Task: estimate the r²SCAN result for Cu64Ne [No. 225] (without spin polarization).
Answer: mass per unit volume 8.99 g/cm^3, cohesion energy 3.74 eV/atom and density of states at the Fermi level 0.263 per eV per atom

Q: What does r²SCAN give for Ga9Ru2Tm3 [No. 71]?
A: The mass per unit volume is 9.22 g/cm^3, the ΔE vs. competing phases is -6 meV atom⁻¹ and the density of states at the Fermi level is 0.28 per eV per atom.

Q: What does r2SCAN+rVV10 give for Zr3Zn5 [P4/mmm]?
A: The mass per unit volume is 7.33 g/cm^3, the ΔE vs. competing phases is 135 meV atom⁻¹, the cohesion energy is 3.53 eV/atom and the density of states at the Fermi level is 0.65 per eV per atom.

Q: What does r2SCAN+rVV10 give for Cs2GeTe3 [No. 12]?
A: The mass per unit volume is 4.54 g/cm^3, the ΔE vs. competing phases is 14 meV atom⁻¹ and the cohesion energy is 2.99 eV/atom.

Task: estimate the r²SCAN result for Cu5La2Pd5 [No. 47].
Answer: mass per unit volume 9.24 g/cm^3, ΔE vs. competing phases 9 meV atom⁻¹, cohesion energy 4.49 eV/atom and density of states at the Fermi level 0.31 per eV per atom

Q: What does r²SCAN give for C2La2Te [No. 15]?
A: The mass per unit volume is 5.94 g/cm^3, the ΔE vs. competing phases is 15 meV atom⁻¹, the cohesion energy is 6.06 eV/atom and the density of states at the Fermi level is 0.17 per eV per atom.

Task: estimate the r²SCAN result for AlTe2Tl [No. 140].
Answer: mass per unit volume 6.31 g/cm^3, ΔE vs. competing phases -80 meV atom⁻¹ and cohesion energy 3.12 eV/atom

Task: estimate the r2SCAN+rVV10 result for Sb3Te [No. 63].
Answer: mass per unit volume 6.68 g/cm^3, ΔE vs. competing phases 93 meV atom⁻¹, cohesion energy 2.68 eV/atom and density of states at the Fermi level 0.48 per eV per atom

Task: estimate the r²SCAN result for Bi16O56SiTi15 [No. 2].
Answer: mass per unit volume 7.42 g/cm^3, ΔE vs. competing phases 51 meV atom⁻¹ and cohesion energy 5.45 eV/atom

Task: estimate the r²SCAN result for AlCa10O50Si10TaTi8 [No. 2].
Answer: mass per unit volume 3.74 g/cm^3, ΔE vs. competing phases 1 meV atom⁻¹ and cohesion energy 6.55 eV/atom

Q: What does r2SCAN+rVV10 give for Ge5TeSe4 [C2/m]?
A: The mass per unit volume is 5.89 g/cm^3, the ΔE vs. competing phases is 81 meV atom⁻¹ and the cohesion energy is 3.49 eV/atom.

Q: What does r²SCAN give for Ba7LiO32W8 [No. 82]?
A: The mass per unit volume is 6.20 g/cm^3, the ΔE vs. competing phases is 58 meV atom⁻¹, the cohesion energy is 6.28 eV/atom and the density of states at the Fermi level is 0.31 per eV per atom.